Calculated properties

Compound  Symmetry  System  Functional  Remark  Average DOS within approximately ±0.4 eV of the Fermi level [states/eV per atom]
V3Mo2Pd  P4/mmm  neutral Mo-on-V antisite (next to 8 Mo and 6 V), 24-atom cell  r2SCAN+SOC  -  0.965
tetragonal Sr2Ag3AlSn4  P-4m2  -  HSEsol  -  0.224
orthorhombic Ni3GeSe4  Amm2  -  GGA-PBEsol  -  0.781
trigonal TiVMo2N4  P3m1  manganese dopant on a vanadium site, 1/4 substitution  HSE  doubtful: the cells may differ in a second way, such as a distortion that only some of them made, so their differences needn't come from the stated change  0.302
tetragonal Sc5FeZn4  P4/mmm  -  GGA-PBEsol  -  0.835
monoclinic NbV2Ga2  C2/m  neutral vacancy on the niobium sublattice, supercell size: 30 atoms  TASK  -  0.602
monoclinic In3Al5P6Sb2  Cm  neutral vacancy on the phosphorus sublattice (site 1 of 6), supercell size: 48 atoms  HSE  -  0.076
monoclinic Ba4Se2IBr  P2/m  neutral vacancy on the iodine sublattice, supercell size: 32 atoms  rMS-RPBEl  -  0.471
cubic NbV4In  F-43m  neutral vanadium-on-indium antisite, supercell size: 24 atoms  r²SCAN  -  1.108
cubic CaAg5  F-43m  -  r²SCAN  -  0.376
rhombohedral ZrNb2N3  R32  neutral vacancy on the zirconium sublattice, supercell size: 48 atoms  HSE12  -  0.227
monoclinic Sr2Pt2Al3  C2/m  -  rev-vdW-DF2  -  0.448